amorphous SiO₂ slab bearing 4.1 OH per square nanometer of surface, band of the antisymmetric N-C stretch of CH3 bonded to N (mixed with the rock of CH3 bonded to N; one mode per cell) at the reacting site after the step O-H* + O-Hf(C5H5)(NMe2)2* → (O)2Hf(C5H5)(NMe2)* + HNMe2 (earlier: HfCp(NMe2)3 binds at O-H and loses NMe2 as HNMe2), cell area 1.5 nm² / rev-vdW-DF2 (remark: such values missed their lab check in r2SCAN+rVV10; one small patch, and a learned potential made the glass; the product may have lower forms) / band position (harmonic approximation): 1111 cm⁻¹
H-terminated Si(100)-(2×1) (one H per dimer atom), band of the symmetric C-H stretch of CH2 bonded to C and N (one mode per cell) at the reacting site after the step Si-H* + Hf(NEtMe)4 → Si-Hf(NEtMe)3* + HNEtMe, cell area 1.2 nm² / DFT (PBEsol) (remark: the product may have lower forms) / band position (harmonic approximation): 2801 cm⁻¹
monoclinic HfO₂ in P2₁/c, no. 14, C incorporated on the O sublattice complexed with C incorporated on the O sublattice, charge +1, at a 3-fold site of O, C1 symmetry, local vibrational mode: the only one, mainly a stretch of C-C / DFT (r2SCAN) (remark: its lab check passed, but had no case like this) / harmonic wavenumber ν̃: 1634 cm⁻¹ / ω_harm (both defect ¹²C → ¹³C): 1569 cm⁻¹
4H-SiC in P6₃mc, no. 186, native C interstitial complexed with an O interstitial, 4H polytype, charge +1, Cs symmetry, local vibrational mode: the 2nd highest of 4, shared by the defect's C and O / RPBE at r2SCAN's lattice / harmonic wavenumber ν̃: 1075 cm⁻¹
gaseous AlH3⁺, doublet, cation of: aluminium trihydride / ωB97X-D3(BJ) / harmonic normal-mode frequency no. 1 of 6 counted from the lowest: 395 cm⁻¹ / harmonic normal-mode frequency no. 2 of 6 counted from the lowest: 506 cm⁻¹ / harmonic normal-mode frequency no. 3 of 6 counted from the lowest: 751 cm⁻¹ / harmonic normal-mode frequency no. 4 of 6 counted from the lowest: 1271 cm⁻¹ / harmonic normal-mode frequency no. 5 of 6 counted from the lowest: 1650 cm⁻¹ / harmonic normal-mode frequency no. 6 of 6 counted from the lowest: 2125 cm⁻¹
corundum (Al₂O₃), Zr incorporated on the Al sublattice complexed with a H interstitial, charge -1, C3 symmetry, local vibrational mode: the highest of 2, mainly a stretch of Zr-H / HSE06 at r2SCAN's lattice / harmonic wavenumber ν̃: 2317 cm⁻¹
beta-Si₃N₄, B incorporated on the Si sublattice complexed with C incorporated on the N sublattice, charge +2, C1 symmetry, local vibrational mode: the 2nd highest of 3 / PBEsol at r2SCAN's lattice / harmonic wavenumber ν̃: 1193 cm⁻¹
bixbyite In₂O₃, Si incorporated on the In sublattice, charge +1, S6 symmetry, local vibrational mode: the highest of 3 found about its light atoms, mostly of atoms other than the defect's Si / PBEsol at r2SCAN's lattice (remark: its lab check passed, but had no case like this; further local modes may be missing) / harmonic wavenumber ν̃: 642 cm⁻¹
dimerized Ge(100)-(2×1) slab with one Ge–OH and one Ge–H bond per dimer (all Ge–OH on the same side of the row), band of the Ge-H stretch of GeH bonded to three Ge (one mode per cell) at the reacting site after the step O-H* + MoO2Cl2 → O-MoO2Cl* + HCl, cell area 1.3 nm² / DFT (PBEsol) (remark: the product may have lower forms) / band position (harmonic approximation): 2011 cm⁻¹